Calculated properties

With r2SCAN meta-GGA, we obtain for VMo4Si3 in I4/mcm, No. 140 a heat of formation of -0.48 eV atom⁻¹.

With r2SCAN meta-GGA, we obtain for YbNb(PO4)2 in C2/m a DOS(E_F) (with SOC) of 0.72 per eV per atom.

Calculations on CaRuAs2 in P4/nmm with r2SCAN meta-GGA yield a ρ × λ (worst axis) of 358 ×10⁻¹⁶ Ω m².

Calculations on La2CoGaC in P4/mmm with r2SCAN meta-GGA yield a plasma frequency ω_p of 2.57 eV, an rms band velocity at the Fermi level of 3.66 ×10⁵ m/s, a ρ_0 × λ of 30.6 ×10⁻¹⁶ Ω m², a lowest free-carrier plasma energy of 2.33 eV, a maximum Drude plasma frequency of 2.68 eV and a ρλ product along the best axis of 29.7 ×10⁻¹⁶ Ω m².

Calculations on the 119Sn Mössbauer spectrum of Co2ZrSn in P6_3/mmc, No. 194 with r2SCAN meta-GGA yield an isomer shift at Sn nuclei (CaSnO3 or SnO2 standard) of 1.44 mm/s, a Mössbauer quadrupole splitting of tin of -1.17 mm/s, a main component V_zz of the EFG tensor at Sn of 14.1 ×10²¹ V/m² and a quadrupole asymmetry parameter for tin of 0.01.

Calculations on V2CrNiIr2Al2 in P-4m2 with r2SCAN meta-GGA yield a mean V spin moment together with the spin it induces in its surroundings of 1.17 μB and a mean Cr spin moment together with the spin it induces in its surroundings of 1.34 μB.

Calculations on LaEuBr4 in C2/c with r2SCAN+rVV10 yield an orbital-resolved DOS at E_F for La 5d (eV⁻¹ per La atom) of 0.41, an orbital-resolved DOS at E_F for La 4f (eV⁻¹ per La atom) of 0.25, an orbital-resolved DOS at E_F for Eu 5d (eV⁻¹ per Eu atom) of 0.045, an orbital-resolved DOS at E_F for Eu 4f (eV⁻¹ per Eu atom) of 0.002 and an orbital-resolved DOS at E_F for Br 4p (eV⁻¹ per Br atom) of 0.005.

With r2SCAN meta-GGA, we obtain for V6RuGa in Pm-3 a heat of formation of -0.28 eV atom⁻¹.